Calculated properties

Formula, Case, Method, Remark, Result
Si4O5N2 on Si(001), N atom (bonded to 3 Si at 1.72 to 1.77 Å; 3.3 Å from the defect's centre; 4.0 Å into the amorphous Si4O5N2 from the interface) at an N dangling bond (backed by two Si) with S in place of the N (charge 0; 4.0 Å into the amorphous Si4O5N2 from the interface) in a stack, HSE06 ΔSCF, atoms' shifts narrowly missed their lab check; one small model of the interface, core-level N 1s binding-energy shift (relative to the mean line inside the amorphous Si4O5N2 without the defect) 0.01 eV
ScF3(100) at its fivefold site, "ligand transfer F* + BCl3 → Cl* + BFCl2, which hands Cl to a top Sc atom (originally bonded to 5 F; already with 1 Cl in place of as many F), 1.62 nm² cell", ωB97M-V//r2SCAN+rVV10, not checked against measurements; other bonds change too; the product has a lower form, reaction energy (from the separated reactants to the separated products) 0.04 eV; desorption energy of the gaseous product 0.68 eV
a-Ga-Zn-O (cation ratio Ga:Zn = 2:1), "Zn atom (neighbours O at 1.85, 1.90 and 1.95 Å; nearest metal Ga at 2.85 Å; 2.48 Å from the defect) at an O vacancy (charge +2; the missing O was bonded to 2 Ga and 1 Zn; nearest metals Ga at 1.9 Å, Ga at 2.1 Å, Zn at 2.5 Å, Ga at 3.4 Å and Ga at 3.5 Å)", r2SCAN, such values missed their lab check; a learned potential made the glass, quadrupole coupling C_Q of ⁶⁷Zn 47.3 MHz; field-gradient asymmetry η 0.66
a single Co adatom on Ru(0001) with Ti in a quarter of its top layer, -, r2SCAN+rVV10, the added element's arrangement is assumed, distance to the nearest Ru atom (at its lowest site) 2.41 Å; height above the clean surface's outermost atom (at its lowest site) 1.67 Å; Bader charge (at its lowest site) 0.12 e; magnitude of its Hirshfeld spin moment (at its lowest site) 2.28 μB
non-crystalline TiSi2O6, "reaction Ti-O + NH3 → Ti-NH2 + H-O of one molecule with one Ti-O bond, at one 2.18 Å bond picked for a low product, with the attacked Ti bonded to 6 O, and the leaving O to 3 Ti at angles of 92° and 98° to the bond, with the molecule beside it, before it reacts", r2SCAN+rVV10, a learned potential made the glass; other bonds change too, distance from the attacked Ti to the leaving O 3.30 Å; distance from the attacked Ti to the molecule's N 3.38 Å; distance from the molecule's N to the transferred H 1.02 Å; distance from the leaving O to the transferred H 2.86 Å
B_i below the Mo/Si-terminated tetragonal MoSi2(110) surface (subsurface interstitial), "1.9 boron atoms per nm², in the most stable of the sites lying up to 2.15 Å under the surface", rev-vdW-DF2, "metastable, as a structure with a displaced host atom lies lower", height of B above the clean surface's top atoms -0.96 Å; distance from B to the nearest Si 2.02 Å; distance from B to the nearest Mo 2.34 Å; Bader charge of B -1.53 e
α-AlF3 (11-20), "ligand transfer F* + SiCl4 → Cl* + SiFCl3, which hands Cl to a top Al atom (originally bonded to 5 F), 1.39 nm² surface cell", rev-vdW-DF2//r2SCAN+rVV10, not checked against measurements, "adsorption energy before reaction (negative if bound) -0.56 eV; reaction energy (from the separated reactants to the separated products) -0.20 eV; reaction energy (from the separated reactants to the adsorbed products, before desorption) -0.56 eV; desorption energy of the gaseous product 0.36 eV"
N2H4 on the GaN(0001) surface with 3/4 ML OH and 1/4 ML H2O on the top Ga atoms, "adsorbed as the whole molecule, 0.95 per square nanometre", rev-vdW-DF2//r2SCAN+rVV10, "not checked against measurements; the slab has an unscreened polarization field; the surface is metastable, as it has a lower form; at best metastable, as a reacted form is lower in r2SCAN+rVV10", adsorption energy (negative if bound) -0.82 eV
a Ge vacancy near the interface of Al2O3 on Ge(001), "7.6 Å into the Ge from interface 1, the upper (001) face of Ge against Al2O3, at a site bonded to 4 Ge", HISS, one site in one model; includes a wider rearrangement of the stack; a nearby site is lower; a lower state of another sort isn't counted; not converged with the cell's size; the same calculation in HSE06 missed its lab check, effective correlation energy U (charge -3) 0.34 eV
4H-SiC (P63mc) with Be on 2.78% of the C sites (1.3×10²¹ cm⁻³), "periodic array of neutral dopants, site beside 4 Si (quasi-cubic), at the undoped r2SCAN lattice, site symmetry 3m, no spin-orbit coupling", HSE06 on r2SCAN geometries, "not checked against measurements; another form is close in energy, and other methods may prefer it; one dopant per cell can't show mixed charge states", number of free carriers per dopant in the host's bands 0.00
Ru-site Zn at the [1-10] symmetric tilt Σ3 (111) grain boundary in CsCl-type RuAl, area per solute atom of 0.62 nm², PBEsol, "not checked against measurements; a lower, rearranged form isn't counted; the fracture surfaces are metastable", Rice-Wang change in the work of separation per solute atom (negative if embrittling) (solute at its most stable site on either fracture surface) -1.95 eV
sapphire (Al2O3), "C-on-Al substitution complexed with a La-on-Al substitution (C_Al–La_Al), charge -2, spin 1/2, about C1 symmetry, nucleus: Al with 3 O at 1.80 to 1.88 Å and 1 C at 2.11 Å, 2.11 Å from the atom with the most spin", r2SCAN on HSE06 geometries, -, quadrupole coupling eQVzz/h of ²⁷Al 5.53 MHz; net spin on the atom (in its Voronoi cell) 0.014 electrons